DFT results

YRh2Si2 (I4/mmm, #139), relaxed using the r2SCAN functional / HSE / Sharvin conductance per unit area through the (001) plane 0.562 ×10¹⁵ S/m² / Sharvin conductance per unit area through the (100) plane 0.402 ×10¹⁵ S/m² / Sharvin conductance per unit area through the (110) plane 0.386 ×10¹⁵ S/m² / Sharvin conductance per unit area through the (101) plane 0.426 ×10¹⁵ S/m² / Sharvin conductance per unit area through the (111) plane 0.410 ×10¹⁵ S/m²
O vacancy in the vicinity of the a-InGaZnO4/a-SiO2 interface, 3.1 Å into the amorphous InGaZnO4 from interface 2, total charge +2, reaction: H in the O vacancy + H on a nearby anion → the vacancy + H2 / HISS (remark: one path at one site in one model; the H2 is bound to the site; the end is hardly a minimum; the reactants have a lower arrangement; not checked against measurements) / energy of reaction (final minus initial state) 1.16 eV